First-principles data

## orthorhombic NiSi (Pnma, #62), shear strain of +1.8% between the [001] and [100] directions
PET-OMAD-S (machine-learned potential) results
strain energy: 1.529 meV per atom
τ_shear: 2.272 GPa

## Cd2Hg2ZnSe3S2 (Cm), +2% biaxial strain in the (100) plane, other dimensions held
PET-OMat-S (machine-learned potential) results
strain energy: 7.143 meV per atom
average of the two in-plane principal stresses (tension taken as positive): 2.000 GPa

## Ti2NbGa2 (P4/mbm)
PBEsol results
remark: without LO-TO splitting
ω_max(Γ): 338 1/cm

## Y3Sc3Ta2O14 (C2), on the lattice of Y3Lu3Ta2O14
r2SCAN results
nearest-neighbor distance averaged over all atoms: 2.054 Å
average Sc-site bond length (first coordination sphere): 2.266 Å